DFT results

Q: What does DFT-HSE06 give for K₂SF₂Cl₄ (space group I4/mmm)?
A: The ρ_calc is 2.218 g/cm³, the avg. NN distance rNN is 2.369 Å, the lattice parameter a is 6.942 Å, the c is 9.012 Å and the average nearest-neighbor distance at the 2-coordinate S site is 1.773 Å.

Q: What does DFT-r2SCAN give for Sc₃Au₂Zn₂In₂ (space group Cm)?
A: The ρ_calc is 8.476 g/cm³, the avg. NN distance rNN is 2.705 Å, the lattice parameter a is 10.17 Å, the unit-cell parameter b is 4.539 Å, the c is 8.600 Å and the lattice angle β of the conventional cell is 118.6 °.

Q: What does DFT-r2SCAN give for AgBiTe₂ (space group R3̄m) (started as P-3m1)?
A: The ρ_calc is 8.034 g/cm³, the avg. NN distance rNN is 3.060 Å, the lattice parameter a is 4.415 Å, the c is 21.02 Å and the minimum nearest-neighbour distance for Bi is 3.163 Å.
In the lab, AgBiTe2 (room-temperature phase, hexagonal) shows a density of 8.3 g/cm³ (298 K, not thermodynamically stable, X-ray).

Q: What does DFT-r2SCAN give for Ti₅Ir₆Al (space group Immm)?
A: The ρ_calc is 13.43 g/cm³, the avg. NN distance rNN is 2.637 Å, the lattice parameter a is 4.161 Å, the unit-cell parameter b is 6.830 Å, the c is 12.35 Å and the average distance from the Ir site to its first coordination shell is 2.821 Å.